When a bilayer of GaSe-type GaInSe2 (Se-Ga-In-Se from the bottom) on SnSe2 in AbC AbbA stacking (site letters run upward, cations lowercase and anions uppercase, layers constrained to equal in-plane lattice constants) is calculated with optB86b-vdW (remark: not checked against measurements), the energy of the valence band top measured from the vacuum level above is -6.040 eV and the vacuum-aligned CBM (top-side vacuum reference) is -5.556 eV.
We ran ωB97M-V/C-PCM//B3LYP-D4 with no outer waters and a literature proton hydration energy on the aqueous equilibrium [Sr(C2H6O7P2)(H2O)5] + 2 H2O ⇌ [Sr(C2H5O7P2)(H2O)7]⁻ + H⁺ (ligand, in any protonation state: 1-hydroxyethane-1,1-diphosphonate) (remark: the same calculation in ωB97M-V/SMD missed its lab check) and found that its acid ionization constant (pK_a) at 25 °C is 11.3.
We ran r2SCAN on Fe substituting for Si at the C-core basal-plane 90° Shockley partial in hexagonal silicon carbide (SiC) (space group P6₃mc) (4H polytype, Burgers vector 1/3⟨1-100⟩, line along ⟨11-20⟩, glide plane (0001), core structure: glide set, with the double-period reconstruction, one defect per 12.3 Å of line) and found that its shortest interatomic distance to Fe at the core in charge state 0 is 1.92 Å, its Löwdin charge on Fe at the dislocation core in charge state 0 is 1.30 e, its Hirshfeld magnetic moment of Fe at the dislocation core in charge state 0 is 3.22 μ_B, its distance r from the core center, most stable site, charge state 0 is 0.7 Å and its excess Voronoi cell volume in the defect-free core at its preferred segregation site (charge state 0) is 5.9 %.
We ran HSE06 on polar orthorhombic (Pca21) HfO₂ with Y on 3.12% of the cation sites and P on 3.12% of the cation sites (zero external stress, one Hf₃₀YPO₆₄ SQS supercell, one domain, index 1 for the long axis and 3 for the polar axis, pointing along P relative to fluorite) (remark: not checked against measurements) and found that its e33 piezoelectric coefficient is -1.17 C m⁻², its e31 piezoelectric coefficient is -2.03 C m⁻², its e32 piezoelectric coefficient is -1.50 C m⁻², its e15 piezoelectric coefficient is -0.29 C m⁻² and its e24 piezoelectric coefficient is 0.51 C m⁻².
We ran PBEsol ΔSCF on HSE06 geometries on a C atom (bonded to 4 Si at 1.84 to 1.93 Å; 2.1 Å from the defect's centre; 2.9 Å into the 4H-SiC from the interface) at interstitial H (charge -1; 1.7 Å into the 4H-SiC from the interface) in a stack of SiO₂ on a 4H-SiC(11̄00) substrate (remark: atoms' shifts narrowly missed their lab check; one small model of the interface) and found that its C 1s binding energy shift with respect to the average in the interior of defect-free 4H-SiC is -0.44 eV, its initial-state C 1s CLS vs. the mean line of the defect-free 4H-SiC interior is -0.47 eV and its C 1s CLS, final-state part (ref. mean line inside defect-free 4H-SiC) is 0.03 eV.
When Au on Si's site next to interstitial vanadium (V, which isn't a vacancy) in diamond cubic Si (space group Fd-3m) (charge +2, spin 1, about C2v symmetry, nucleus: V with 9 Si at 2.45 to 2.77 Å and 1 Au at 2.75 Å, part of the defect and with the most spin) is calculated with DD-PBE0 on HSE06 geometries (remark: transition-metal guests' couplings missed their lab check; the orbital term is left out, and may be large), the isotropic ⁵¹V hyperfine coupling constant is -69.9 MHz and the vanadium-51 axial hyperfine parameter b (with A∥ = a + 2b) is 15.1 MHz.
When the bound Cl–vacancy pair, with the vacancy on the Ni site, in cubic trinickel silicide (Ni₃Si) (space group Pm3̄m) (4 Ni and 4 Si around the Cl atom, energy to form the vacancy counted, Cl₂ gas as the Cl source, removed Ni placed in a pure Ni reservoir) is calculated with PBEsol on rescaled r2SCAN geometries (remark: not checked against measurements), the energy of solution ΔE_sol (ZPE not included) is 3.64 eV and the energy of dissolution (r2SCAN ZPVE included) is 3.68 eV.
When a substitutional Si impurity at the Hf site (Si_Hf) in ferroelectric orthorhombic hafnium oxide (total spin moment of 0 μB in the 0 charge state and 1 μB in the -1 charge state, with a metastable structure in the 0 charge state) is calculated with DD-r2SCAN (remark: such values missed their lab check), the lattice relaxation energy in charge state 0, starting from the relaxed structure of charge state -1 is 2.21 eV, the Huang–Rhys factor in charge state 0, starting from the geometry of charge state -1 is 51, the ħΩ (charge 0, 0/-1 configuration coordinate) is 41 meV, the ħΩ (charge -1, 0/-1 configuration coordinate) is 26 meV and the 0 K emission peak width (FWHM) for capture of a VBM hole by the -1 charge state is 0.48 eV.
When the reaction HI* → H* + I* on Al/Ir-terminated IrAl(110) precovered with 4.9 I per nm² (1.02 nm² cell) is calculated with RPBE//rev-vdW-DF2 (remark: any barrier to entering the layer is left out), the apparent activation barrier, referenced to the gas-phase reactant is 0.40 eV.
When Cu on Ge's site in rutile GeO2 (space group P42/mnm) (charge +1, spin 2, about C2v symmetry, nucleus: Cu with 6 O at 1.90 to 1.98 Å, part of the defect and with the most spin) is calculated with PBEsol on HSE06 geometries (remark: transition-metal guests' couplings missed their lab check; not a gapped ground state in this method; the orbital term is left out, and may be large), the axial hyperfine parameter b of copper-63 (A∥ = a_iso + 2b) is -10.1 MHz.
We ran DD-PBE0 on HSE06 geometries on a substitutional N impurity at the O site next to a substitutional Mg impurity at the Hf site (N_O–Mg_Hf) in ordered Hf₀.₅Zr₀.₅O₂ (space group Pc) (polar orthorhombic phase, Hf and Zr in alternate (001) planes, charge +2, spin 1/2, on the O site with 2 Hf and 1 Zr at a mean 2.11 Å, about C1 symmetry, nucleus: O with 2 Hf at 2.12 to 2.21 Å and 2 Zr at 2.13 to 2.29 Å, 2.56 Å from the atom with the most spin) and found that its isotropic hyperfine parameter a for ¹⁷O is -5.56 MHz, its anisotropic part b of the ¹⁷O hyperfine interaction (A∥ = a_iso + 2b) is -2.87 MHz, its ¹⁷O quadrupole coupling constant is -1.34 MHz and its ∫(ρ↑ − ρ↓) dV over the atom's Voronoi cell is 0.016 electrons.
We ran r2SCAN+rVV10 on polar orthorhombic (Pca21) HfO2 with uncompensated vacancies on 3.12% of the O sites ((001) film at -2% biaxial strain, Hf32O62 cell, uniform polarization reversal with the polar and spacer layers swapping roles) and found that its volume per cation site (TS) is 32.14 Å3 and its calculated band gap Eg (at the transition state) is 1.7 eV.
When monoclinic (P21/c) ZrO2 with Be on 3.12% of the cation sites and compensating vacancies on 1.56% of the O sites (clamped to the polar phase's (001) plane at 0% biaxial strain, in its own lowest orientation, one quasi-random Zr31BeO63 cell) is calculated with HSE06 on r2SCAN+rVV10 geometries (remark: not checked against measurements), the highest occupied energy level vs. that of the ferroelectric Pca2_1 film, aligned on the anions is -0.01 eV and the conduction-band offset relative to the polar Pca21 film (anion-aligned) is -0.05 eV.
When Be-Ge co-doped wurtzite GaN with 4.17% Be and 4.17% Ge on the cation sites (zero stress, one Ga₄₄Be₂Ge₂N₄₈ special quasirandom structure (SQS)) is calculated with r2SCAN (remark: not checked against measurements), the ε⊥^S (static, E ⊥ c) is 9.69 and the static k value along c at fixed strain is 10.72.
We ran transition-state theory on r2SCAN+rVV10 with PBEsol's prefactor on an isolated Fe adatom at a close-packed step edge of Ta(110) (remark: this method missed its lab check on barriers; the slab's magnetism may be an artefact) and found that its k_hop,down per path (T = 25 °C) is 5e-09 s⁻¹, its k_hop,down per path (T = 100 °C) is 8e-05 s⁻¹, its k_hop,down per path (T = 250 °C) is 4.9 s⁻¹ and its k_hop,down per path (T = 400 °C) is 2200 s⁻¹.
When gaseous Ti(NMe2)3(OSiH3) (name: tris(dimethylamido)(siloxo)titanium) is calculated with binary-encounter-Bethe (BEB) theory on Hartree-Fock orbitals with an ωB97M-V threshold (remark: not checked against measurements), the ⟨σ_ion v⟩ for Maxwellian electrons at kT_e = 2 eV is 1.1e-15 m³/s, the ⟨σ_ion v⟩ for Maxwellian electrons at kT_e = 3 eV is 7.2e-15 m³/s, the ⟨σ_ion v⟩ for Maxwellian electrons at kT_e = 5 eV is 4.2e-14 m³/s and the ⟨σ_ion v⟩ for Maxwellian electrons at kT_e = 10 eV is 2.2e-13 m³/s.
When the reaction Sn-O + CH3OH → Sn-OCH3 + H-O of one molecule with one Sn-O bond in a-SnO₂ (for one representative 2.13 Å Sn–O bond, attacked Sn coordinated by 6 O, leaving O by 3 Sn, at 99° and 105° to the breaking bond) is calculated with r2SCAN+rVV10 (remark: this method missed its lab check on reaction energies; a learned potential made the glass; other bonds change too; the search is unsure in glasses with a metal; the molecule falls apart with no barrier; the attacked bond doesn't fully break; includes a lasting rearrangement of the glass), the Gibbs free energy of reaction at 25 °C with each gas at 1 bar is 2.47 eV, the Gibbs free energy of reaction at 400 °C with each gas at 1 bar is 3.23 eV and the Gibbs free energy of reaction at 900 °C with each gas at 1 bar is 4.20 eV.
We ran RPBE on rescaled PBEsol geometries on the (597) surface of NiSi2 (fluorite structure, unreconstructed, terrace ending in a whole Si-Ni-Si layer, vicinal to (111), lowest-energy edge termination in PBEsol at midway chemical potentials, whose least coordinated atom is Si with 5 neighbours, stoichiometric) (remark: not checked against measurements) and found that its surface energy is 1.0 J m-2.
We ran r2SCAN on Si on the N site next to a substitutional Mg impurity at the Si site (Si_N–Mg_Si) in β-silicon nitride (space group P6₃/m) (3-fold Si-coordinated N site, mean distance 1.73 Å, total magnetic moment 1 μB for q = 0 and 0 μB for q = -1, metastable configuration for q = 0) (remark: it has rearranged away from the named sites) and found that its generalized coordinate change ΔQ, charge states 0/-1 is 2.94 amu^½ Å and its largest shift in atomic position between the relaxed 0 and -1 charge states is 0.47 Å.
When La on Al's site next to Zr on Al's site in α-Al2O3 (space group R-3c) (charge -1, spin 1, about C1 symmetry, nucleus: Al with 6 O at 1.73 to 2.03 Å, 3.32 Å from the atom with the most spin) is calculated with PBEsol on HSE06 geometries, the aluminum-27 nuclear quadrupole coupling eQV_zz/h is -10.8 MHz and the ∫(ρ↑ − ρ↓) dV over the atom's Voronoi cell is 0.006 electrons.
We ran PBEsol on rescaled r2SCAN geometries on a freestanding 1.29 nm thick membrane with (001) surface orientation, made of tetragonal diplatinum silicide (Pt₂Si) (space group I4/mmm) (9 atomic planes thick, silicon outermost on each side) (remark: not checked against measurements) and found that its energy ΔE above the bulk crystal at T = 0 K with diamond-phase Si as the reservoir for atoms in excess of stoichiometry is 0.170 eV atom⁻¹ and its E_excess/A_nominal at 0 K (surplus atoms vs. diamond Si) is 1.14 J m-2.
When the reaction Ni(dmap)2* → Ni(CH3N(CH3)CHCH(CH3)O)(dmap)* + H* on Ni/Si-terminated NiSi(111) precovered with 3.9 I per nm² (1.54 nm² cell, dmap: 1-dimethylamino-2-propoxide) is calculated with harmonic transition-state theory on optB88-vdW//rev-vdW-DF2 (remark: the same calculation in rev-vdW-DF2 missed its lab check on clean surfaces' barriers; the barrier may be far too high, as the path may not begin at the reactant's lowest pose; the layer rearranges into a higher form than its reference, and a lower one may exist; any barrier to entering the layer is left out; may be too fast, as any rise to the separated fragments isn't counted), the base-10 logarithm of the reaction probability per incident gas molecule at 300 °C, if not blocked by the layer is 0.0.
When the (10-11) surface of MoP (space group P-6m2) (WC-type structure, 16.8 Å slab, relaxed in the 1×1 cell, cut between atomic planes 1.75 Å apart, with Mo outermost on one side and P on the other, on the side cut with Mo outermost, for the P atom 2.45 Å below the outermost atom) is calculated with r2SCAN (remark: r2SCAN probably overstates the clean faces' magnetism), the out-of-plane displacement Δz from the bulk site (positive outward) is 0.26 Å, the lateral atomic relaxation from the bulk-truncated position is 0.09 Å, the net Bader charge is -0.93 e, the nearest P–Mo separation is 2.423 Å and the atomic moment μat is 0.01 μ_B.
We ran B3LYP-D4/C-PCM with 12 explicit outer waters on the tetracation [Ru(NH₃)₃(H₂O)₄]⁴⁺ in an aqueous medium (singlet, capped trigonal prismatic) and found that its ⟨r(Ru–NH₃)⟩ is 2.099 Å, its average Ru–O distance to the coordinated water molecules is 2.097 Å, its number of H-bonds donated by the solute to the outer waters is 14 and its number of H-bonds accepted by the solute from the outer waters is 0.00.
When Al on Y's site next to Zr on Y's site in cubic Y2O3 (space group Ia-3) (charge 0, spin 1/2, on the Y site with 6 O at a mean 2.28 Å and the Y site with 6 O at a mean 2.28 Å, about C1 symmetry, nucleus: Zr with 6 O at 2.01 to 2.23 Å, part of the defect, 6.01 Å from the atom with the most spin) is calculated with HSE06, the ∫(ρ↑ − ρ↓) dV over the atom's Voronoi cell is 0.000 electrons.
When initially bare Si₀.₅Ge₀.₅(100)-p(2×2) with buckled dimers after adsorption of 8.2 H per nm² (1.23 nm² surface cell) is calculated with r2SCAN+rVV10 (remark: a rebuilt layer, which a real surface needn't reach; from a provisional projection; one random arrangement of the alloy), the mean ICOHP of the intact back bonds to Ge, Si before the modification (surface Ge bonded to 1 H of the added atoms) is -4.74 eV and the mean ICOHP of the intact back bonds to Ge, Si after the modification (surface Ge bonded to 1 H of the added atoms) is -5.16 eV.
When B on the Si sublattice at the coincidence interface of Si-terminated CoSi₂(111) against bcc Ta(110) (most stable site, solute coverage 1 per 1.22 nm², surface-cell ratio 5:8, rotation angle 24.7°, Ta strain 0.5% and -1.5%) is calculated with r2SCAN (remark: an idealized interface, with no sites tried inside the Ta), the shortest B–Co interatomic distance involving the solute is 1.91 Å, the shortest B–Si interatomic distance involving the solute is 2.18 Å, the shortest B–Ta interatomic distance involving the solute is 2.35 Å, the Bader charge of the boron solute is -0.55 e and the Voronoi volume of the B solute is 10.4 Å3.
When CH₄ adsorbate on a clean GaSb(110) substrate (molecular adsorption, coverage 0.63 nm⁻²) is calculated with ωB97M-V//r2SCAN+rVV10 (remark: the same calculation in r2SCAN+rVV10 missed its lab check), the adsorption energy (negative if bound) is -0.22 eV.
When the band of the Si-O stretch of OH bonded to Si (mixed with the motion of the slab's own bonds; 4 modes per cell) at the reacting site before the step Mg-O-H* + HfCl4 → Mg-O-HfCl3* + HCl (earlier: MgCp2 binds at O-H and loses Cp as CpH, then H2O replaces the grafted group's Cp with OH, releasing CpH) on α-cristobalite SiO2(101) with 4.9 single silanols per nm² (1.6 nm² cell) is calculated with PBEsol (remark: not checked against measurements; other bonds also changed, which the equation doesn't show; rough, from few k-points), the integrated IR absorption intensity per cell, summed over both in-plane polarisations is 550 km/mol.
We ran r2SCAN+rVV10 on rev-vdW-DF2 geometries on an ordered monolayer of the alkyne C10H18 (R-C≡CH → RCC* + ½ H2, R = octyl) on pristine Ir(111) (3.93 molecules/nm², 1 per cell) (remark: this kind of calculation missed its lab check; such changes were mostly too negative) and found that its work function change upon coating is -1.88 eV.
We ran HSE06 on r2SCAN geometries on a Zn atom (bonded to 3 O at 1.87 to 1.89 Å) in amorphous gallium-zinc oxide (1:5 Ga:Zn) (melt-quench model no. 4, without defects) (remark: such values missed their lab check; a learned potential made the glass) and found that its ⁶⁷Zn quadrupole coupling constant (C_Q) is 59.1 MHz.
We ran LAK on r2SCAN geometries on the F-43m phase of BAs with Si-for-B substitution at 3.12% of the B positions (doping level 1.1×10²¹ cm⁻³) (periodic neutral impurities, r2SCAN lattice of the undoped host, spin-orbit coupling neglected) (remark: not checked against measurements) and found that its ΔE of the lowest split CBM level (doped minus undoped) is -0.127 eV, its spectral weight of the lowest level formed by splitting of the conduction band edge Ec is 86 %, its doping-induced shift of the second-lowest level of the split conduction band edge is -0.070 eV and its spectral weight of the second-lowest level of the split conduction band edge is 12 %.